Formula & Space group & System & Functional & Cell volume per atom [A^3/atom] \\
\hline
Ge₂SeTe & #160 & -1.5% uniaxial strain parallel to [11̄00] & rVV10 & 28 \\
ZrPdAuAl & #44 & - & HSE06 & 17 \\